* sodium cobalt zirconium selenide NaCoZrSe3 [P21/m, no. 11]: DFT (r2SCAN) splitting between the top valence band and the next same-spin band 0.29 eV
* magnesium nickel germanide Mg2NiGe [P63/mmc, no. 194]: DFT (r2SCAN) ⟨q_Bader⟩(Mg) 1.51 e, ⟨q_Bader⟩(Ni) -1.87 e, ⟨q_Bader⟩(Ge) -1.15 e
* sodium calcium magnesium antimonide Na2CaMgSb2 [Pmc21, no. 26]: r2SCAN+rVV10 c-axis hole effective mass 0.18 m0, hole effective mass along [010] 0.82 m0, hole effective mass along [100] 1.7 m0
* LaTiTaIr2 [I-4m2]: DFT (r2SCAN) unscreened Drude plasma energy 3.96 eV, minimum Drude plasma frequency over polarization directions 2.90 eV, first (lowest) plasmon energy 13.11 eV, solar absorptance of an opaque sample 46 %, visible light transmission (VLT) through a 10 nm film 24 %, width of the photon-energy range with hyperbolic dispersion 0.00 eV
* SrGa2O4 [P21/c]: DFT (r2SCAN) bandgap pressure coefficient αP 35.3 meV/GPa, calculated bandgap volume deformation potential αV -2.89 eV, calculated V(∂Eg^dir/∂V) -2.89 eV, bulk modulus 81.8 GPa
* intermetallic Ti2AuIn [P4/mmm, no. 123]: DFT (r2SCAN) real part of the relative permittivity at 633 nm 0.36, optical dielectric constant (imaginary part, 633 nm) 15
* intermetallic Nb3Bi [Pm-3n, no. 223]: DFT (r2SCAN) ε2^inter(0.5 eV) 95, ε2^inter(0.75 eV) 56, ε2^inter(1 eV) 41, ε2^inter(1.25 eV) 35, ε2^inter(1.5 eV) 38, ε2^inter(2 eV) 30
* BaAg6Bi2 [P4/mmm]: r2SCAN+rVV10 second-order elastic constant C11 99.3 GPa, second-order elastic constant C12 18.9 GPa, second-order elastic constant C13 52.8 GPa, second-order elastic constant C33 90.5 GPa, second-order elastic constant C44 18.1 GPa, second-order elastic constant C66 5.8 GPa
* CrCoAs [Pnma]: DFT (r2SCAN) ⟨q_Bader⟩(Cr) 0.91 e, ⟨q_Bader⟩(Co) -0.05 e, ⟨q_Bader⟩(As) -0.86 e
* Ba2CeThN4 [P2/m]: DFT (r2SCAN) calculated min. direct gap 0.31 eV, bandgap calculated with spin–orbit coupling (SOC) 0.00 eV
* titanium zinc carbide Ti2ZnC [P63/mmc, no. 194]: DFT (r2SCAN) ε2^inter(0.5 eV) 47, ε2^inter(0.75 eV) 43, ε2^inter(1 eV) 26, ε2^inter(1.25 eV) 17, ε2^inter(1.5 eV) 16, ε2^inter(2 eV) 12
* Ti2FeIr2AgAl2 [P-4m2, no. 115]: DFT (r2SCAN) number of 3d electrons per titanium atom in filled states 2.9, titanium 3d band centre (filled states only, Fermi level at zero) -2.54 eV, number of 3d electrons per iron atom in filled states 6.9, iron 3d band centre (filled states only, Fermi level at zero) -1.97 eV, number of 5d electrons per iridium atom in filled states 8.1, iridium 5d band centre (filled states only, Fermi level at zero) -3.44 eV